1. Nb3RhCo4Ir4 in P2/m: PBEsol enthalpy of formation -0.42 eV per atom
2. Ti3NbC2N2 in R-3m, at 6 GPa: SOGGA D(E) averaged from about 0.2 eV below to about 0.2 eV above E_F 0.348 states/eV per atom